Computed values

Formula  Symmetry  Case  Functional  Remark  Result
α-cristobalite SiO₂(101) surface with a single-silanol density of 4.9 nm⁻²  -  reaction O-H* + Ni(EtCp)2 → O-Ni(EtCp)* + EtCpH (first ligand exchange), 1.63 nm² surface cell  HSE06-D3(BJ)//r2SCAN+rVV10  not checked against measurements  adsorption energy before reaction (negative if bound) -0.90 eV; reaction energy (from the separated reactants to the separated products) 0.15 eV; reaction energy (from the separated reactants to the separated products, at the best site found) 0.05 eV; reaction energy (from the separated reactants to the adsorbed products, before desorption) -0.44 eV; desorption energy of the gaseous product 0.59 eV
monoclinic HfO2  P21/c  Ti on Hf's site next to Zr on Hf's site, charge -2, spin 1, about C1 symmetry, nucleus: O with 1 Zr at 1.96 Å, 1 Hf at 2.05 Å and 1 Ti at 2.14 Å, 2.14 Å from the atom with the most spin  DFT-HSE06  -  isotropic ¹⁷O hyperfine coupling a 3.58 MHz; axial ¹⁷O hyperfine coupling b (A∥ = a + 2b) 0.26 MHz; quadrupole coupling eQVzz/h of ¹⁷O -0.47 MHz; field-gradient asymmetry η 0.66; net spin on the atom (in its Voronoi cell) 0.041 electrons; net s spin on the atom (in its PAW sphere) -0.001 electrons